Computed values

With r²SCAN+rVV10, we obtain for the reaction O-H* + Ru(tmm)(CO)3 → O-Ru(CO)3(tmm·H)* (Ru(tmm)(CO)3 = tricarbonyl(trimethylenemethane)ruthenium) on aminated m-HfO₂(001) (3.8 μ-NH₂ and 3.8 μ-OH per nm²) (A = 1.06 nm² per cell) (remark: not checked against measurements; the slab has a lower form) a reaction energy (from the separated reactants to the adsorbed products) of -0.63 eV.
With HSE06-D3(BJ)//r²SCAN+rVV10, we obtain for the reaction N-H* + HfCp(NMe2)3 → N-Hf(NMe2)3* + CpH (HfCp(NMe2)3 = (cyclopentadienyl)tris(dimethylamido)hafnium) on amorphous Si₃N₄ with 4.3 NH₂ and 4.3 NH per 100 Å² of surface (A = 1.16 nm² per cell) (remark: not checked against measurements; its edge-sharing tetrahedra may be unusually reactive; one patch of a glass that a learned potential made; the slab has a lower form) a reaction energy (from the separated reactants to the adsorbed products) of -0.83 eV, a reaction energy (from the separated reactants to the separated products) of -0.39 eV and a desorption energy of the gaseous product of 0.44 eV.
With optB88-vdW//r²SCAN+rVV10, we obtain for the reaction Ru(tmm)(CO)3 → Ru(tmm)(CO)2* + CO (Ru(tmm)(CO)3 = tricarbonyl(trimethylenemethane)ruthenium) at a full inhibitor layer of butanethiol (bound by BuSH + OH* → C4H9S* + H2O; 4.1 per nm²), less one molecule per cell, on amorphous MoO₃ with 4.1 OH/nm² (model of the native oxide on Mo) (A = 1.46 nm² per cell) (remark: not checked against measurements; one patch of a glass that a learned potential made) a reaction energy (from the separated reactants to the adsorbed products) of 0.64 eV and a reaction energy (from the separated reactants to the separated products) of 0.90 eV.
Calculations on the reaction MoF6 → MoF5* + F* on bare ruthenium(10-10) (A = 0.92 nm² per cell) with rev-vdW-DF2//r²SCAN+rVV10 (remark: not checked against measurements; its electronic state is in doubt; r2SCAN+rVV10's magnetism here may be an artefact) yield a reaction energy (from the separated reactants to the adsorbed products, with the surface annealed) of -3.20 eV.
With r²SCAN+rVV10, we obtain for the reaction [CH3O]* + Mo(cht)(CO)3 → [CH3O]Mo(cht)(CO)2* + CO (Mo(cht)(CO)3 = tricarbonyl(cycloheptatriene)molybdenum) at a full inhibitor layer of trimethoxy(propyl)silane (bound by Si(nPr)(OMe)3 → SiC5H13O2* + CH3O*; 1.7 per nm²) on clean (100)-oriented TiN surface (A = 1.78 nm² per cell) (remark: not checked against measurements; a spectator ligand has slipped on or left its metal) a reaction energy (from the separated reactants to the adsorbed products) of 0.89 eV.
Calculations on the reaction Mo(NtBu)2(NMe2)2 → Mo(NtBu)(NMe2)2* + NtBu* (Mo(NtBu)2(NMe2)2 = bis(tert-butylimido)bis(dimethylamido)molybdenum) on bare cobalt(0001) (A = 1.47 nm² per cell) with r²SCAN+rVV10 (remark: not checked against measurements) yield a reaction energy (from the separated reactants to the adsorbed products, with the surface annealed) of -3.91 eV.
Calculations on the reaction SiMe2Cl2 → SiC2H6Cl* + Cl* (SiMe2Cl2 = dichlorodimethylsilane) on bare Cu(111) (0.88 nm² cell) with r²SCAN+rVV10 (remark: not checked against measurements) yield a reaction energy (from the separated reactants to the adsorbed products) of -1.20 eV.
With r²SCAN+rVV10, we obtain for the reaction Si-H* + Hf(MeCp)2Me(OMe) → Si-OMe* + HfH(MeCp)2Me (Hf(MeCp)2Me(OMe) = methoxo(methyl)bis(methylcyclopentadienyl)hafnium) on low-cristobalite SiO₂(101) carrying 4.9 Si-H moieties per nm² (A = 1.63 nm² per cell) (remark: not checked against measurements) a reaction energy (from the separated reactants to the adsorbed products) of -0.24 eV, a reaction energy (from the separated reactants to the separated products) of 0.28 eV and a desorption energy of the gaseous product of 0.52 eV.
With HSE06-D3(BJ)//r²SCAN+rVV10, we obtain for the reaction N-H* + HfCl4 → N-HfCl3* + HCl at a full inhibitor layer of butanethiol (bound by BuSH + NH2* → C4H9S* + NH3; 3.4 per nm²), less one molecule per cell, on NH₂- and H-passivated Si(100)-(2×1) with one of each on every dimer and the NH₂ groups lined up on a single side of the row (A = 1.18 nm² per cell) (remark: not checked against measurements) a reaction energy (from the separated reactants to the adsorbed products) of -0.36 eV and a reaction energy (from the separated reactants to the separated products) of -0.02 eV.
Calculations on the reaction O-H* + MoCl5 → O-MoCl4* + HCl at a full inhibitor layer of butanethiol (bound by BuSH + OH* → C4H9S* + H2O; 3.1 per nm²), less one molecule per cell, on OH-terminated amorphous Ta₂O₅ (4.7 OH nm⁻²) (A = 1.27 nm² per cell) with rev-vdW-DF2//r²SCAN+rVV10 (remark: not checked against measurements; one patch of a glass that a learned potential made; the slab has a lower form) yield a reaction energy (from the separated reactants to the separated products) of -0.15 eV.
With rev-vdW-DF2//r²SCAN+rVV10, we obtain for the reaction Ru(dmbd)(CO)3 → RuC9H10O3* (in which its C bonds to the surface's N; Ru(dmbd)(CO)3 = tricarbonyl(2,3-dimethylbutadiene)ruthenium) on pristine cubic TaN(100), distorted (A = 1.54 nm² per cell) (remark: not checked against measurements; a structure isn't fully relaxed; its electronic state is in doubt; the ideal slab's distortion is peculiar to this cell) a reaction energy (from the separated reactants to the adsorbed products) of -2.29 eV.
Calculations on the reaction Co(C5H5)* + H2 → CoH* + CpH on Cu2O(100) with 5.6 bridging OH per nm² (a model of copper's native oxide), carrying the product of O-H* + CoCp2 → O-Co(C5H5)* + CpH (A = 1.43 nm² per cell) with r²SCAN+rVV10 (remark: not checked against measurements; its electronic state is in doubt; the precursor's own reaction is doubtful) yield a reaction energy (from the separated reactants to the separated products) of 1.64 eV and a desorption energy of the gaseous product of 1.48 eV.
Calculations on the reaction [C4H9S]* + MoCl5 → Cl* + [C4H9S]MoCl4 at a full inhibitor layer of butanethiol (bound by BuSH → C4H9S* + ½ H2; 7.0 per nm²), less one molecule per cell, on bare rhodium(111) (A = 0.99 nm² per cell) with r²SCAN+rVV10 (remark: not checked against measurements; r2SCAN+rVV10's magnetism here may be an artefact; the reference layer relaxed to a lower form) yield a reaction energy (from the separated reactants to the separated products) of 0.78 eV.
With optB88-vdW//r²SCAN+rVV10, we obtain for the reaction MoCl5 → MoCl4* + Cl* at a full inhibitor layer of phenylphosphonic acid (bound by PhPO3H2 → PC6H6O3* + ½ H2; 2.0 per nm²), less one molecule per cell, on bare tungsten(110) (A = 1.48 nm² per cell) (remark: not checked against measurements; other bonds change too) a reaction energy (from the separated reactants to the adsorbed products) of -6.36 eV.
With optB88-vdW//r²SCAN+rVV10, we obtain for the reaction Hf(NMe2)4 → C8H23HfN4* + H* (by C-H scission; Hf(NMe2)4 = tetrakis(dimethylamido)hafnium) at a full inhibitor layer of butylphosphonic acid (bound by BuPO3H2 → PC4H10O3* + ½ H2; 4.8 per nm²), less one molecule per cell, on bare platinum(111) (A = 1.67 nm² per cell) (remark: not checked against measurements; other bonds change too; the reference layer relaxed to a lower form) a reaction energy (from the separated reactants to the adsorbed products) of -2.98 eV.
Calculations on the reaction [C5H4N]* + MoO2Cl2 → Cl* + [C5H4N]MoO2Cl* at a full inhibitor layer of pyridine (bound by pyridine → C5H4N* + ½ H2; 4.6 per nm²) on bare Mo(110) (1.54 nm² cell) with r²SCAN+rVV10 (remark: not checked against measurements) yield a reaction energy (from the separated reactants to the adsorbed products) of -0.54 eV.
Calculations on the reaction Ru(tmm)(CO)3 → Ru(tmm)(CO)2* + CO (Ru(tmm)(CO)3 = tricarbonyl(trimethylenemethane)ruthenium) at a full inhibitor layer of (dimethylamino)trimethylsilane (bound by SiMe3(NMe2) → SiC4H12N* + CH3*; 0.9 per nm²) on Al₂O₃ (amorphous, bare surface) (A = 1.11 nm² per cell) with rev-vdW-DF2//r²SCAN+rVV10 (remark: not checked against measurements; one patch of a glass that a learned potential made) yield a reaction energy (from the separated reactants to the adsorbed products) of 0.74 eV.
With ωB97M-V//r²SCAN+rVV10, we obtain for the reaction MoH2(C5H5)* + H2 → MoH3(C5H5)* + H* (with that H on an atom that held the fragment) on hydroxylated monoclinic ZrO2(-111), with 4.5 bridging OH per nm², carrying the product of O-H* + MoCp2H2 → O-MoH2(C5H5)* + CpH (A = 1.33 nm² per cell) (remark: not checked against measurements) a reaction energy (from the separated reactants to the adsorbed products) of -0.93 eV.
Calculations on the reaction O-H* + HfCp(OMe)3 → O-Hf(C5H5)(OMe)2* + MeOH (HfCp(OMe)3 = (cyclopentadienyl)trimethoxohafnium) on disordered RuO2 layer on Ru(0001), with 3.8 OH per nm² (a model of ruthenium's native oxide) (1.57 nm² cell) with optB88-vdW//r²SCAN+rVV10 (remark: not checked against measurements; a structure isn't fully relaxed; its electronic state is in doubt; one patch of a glass that a learned potential made; the path is probably at a poor site) yield a reaction energy (from the separated reactants to the adsorbed products) of -1.77 eV and a desorption energy of the gaseous product of 1.06 eV.
Calculations on the reaction [C6H6N]* + MoO2Cl2 → Cl* + [C6H6N]MoO2Cl at a full inhibitor layer of aniline (bound by aniline + OH* → C6H6N* + H2O; 3.6 per nm²), less one molecule per cell, on (0001) surface of wurtzite CoO bearing 5.7 bridging OH groups per square nanometre, representing cobalt native oxide (A = 1.40 nm² per cell) with r²SCAN+rVV10 (remark: not checked against measurements) yield a reaction energy (from the separated reactants to the adsorbed products) of -2.17 eV.
With r²SCAN+rVV10, we obtain for the reaction [C4H9S]* + HfCl4 → Cl* + [C4H9S]HfCl3 at a full inhibitor layer of butanethiol (bound by BuSH + OH* → C4H9S* + H2O; 5.8 per nm²), less one molecule per cell, on hydroxylated hexagonal La2O3(0001), with 10.0 OH per nm² (1.20 nm² cell) (remark: not checked against measurements; other bonds change too; the slab has a lower form; the surface has many forms, and lower ones may exist) a reaction energy (from the separated reactants to the separated products) of 0.37 eV.